Ti2Zn5Rh (space group I4/mmm)
functional: LAK
remark: doubtful: it includes the strain energy of another functional's geometry
ΔH_mix relative to TiRh3 (Pm-3m) and TiZn3 (Pm-3m): 1.661 meV/atom